At the scalar-relativistic r2SCAN level, an isolated pair of neutral Zr and Ba atoms (lowest electronic state found) shows a highest occupied molecular orbital energy at a separation of 1.4 Å of -3.82 eV, a highest occupied molecular orbital energy at a separation of 1.5 Å of -3.76 eV, a highest occupied molecular orbital energy at a separation of 1.6 Å of -3.29 eV, a highest occupied molecular orbital energy at a separation of 1.8 Å of -2.68 eV, a highest occupied molecular orbital energy at a separation of 2 Å of -2.45 eV and a highest occupied molecular orbital energy at a separation of 2.2 Å of -2.66 eV.